Computed values

CaCu₂Sb₂O₄Se₂ [P1̄], As_{Se} defect, 1 in 8
functional: DFT-LDA
density of states within about 0.4 eV of the Fermi level: 0.358 states/eV per atom

Hf₃Zr₅N₈ [R3̄m]
functional: r2SCAN meta-GGA
density of states within about 0.4 eV of the Fermi level: 0.299 states/eV per atom

YWO4 [Cmmm], neutral W-on-Y antisite, 24-atom cell
functional: HSE06 hybrid DFT
density of states within about 0.4 eV of the Fermi level: 0.257 states/eV per atom

Ag₅ZnIn [P4/mmm], Sn_{In} defect, 1 in 4
functional: DFT (PBEsol)
density of states within about 0.4 eV of the Fermi level: 0.338 states/eV per atom

Mn₂FeGaC [P4/mmm], neutral Fe_{Ga} defect, 30-atom cell
functional: r2SCAN meta-GGA
density of states within about 0.4 eV of the Fermi level: 0.462 states/eV per atom
spin polarisation near the Fermi level: -20.01 %
net spin moment of the cell: 53.99 μB
largest spin moment on one atom: 3.163 μB

MgHfNi4 [F-43m], neutral Ni-on-Mg antisite, 24-atom cell
functional: mBEEF
density of states within about 0.4 eV of the Fermi level: 0.718 states/eV per atom

NiAu5In4 [P-1], Ga substituting for In (next to 4 Au and 2 Ni), 1 in 12
functional: DFT (PBEsol)
density of states within about 0.4 eV of the Fermi level: 0.391 states/eV per atom

Zr6NO [R-3]
functional: HSE06 hybrid DFT
density of states within about 0.4 eV of the Fermi level: 0.456 states/eV per atom

Ta₅As₂P₃ [P6̄m2], Al_{As} defect, 1 in 6
functional: HSE06 hybrid DFT
density of states within about 0.4 eV of the Fermi level: 0.251 states/eV per atom

Co₂ZrSi₂ [I4/mmm], In_{Co} defect, 1 in 10
functional: HSE06 hybrid DFT
density of states within about 0.4 eV of the Fermi level: 0.350 states/eV per atom

La₅AuSn₂ [Pbam]
functional: r2SCAN+SOC
density of states within about 0.4 eV of the Fermi level: 0.876 states/eV per atom

MoAl₅ [P6₃22], Pt_{Al} defect (site 1 of 3), 1 in 30
functional: r2SCAN-L
density of states within about 0.4 eV of the Fermi level: 0.349 states/eV per atom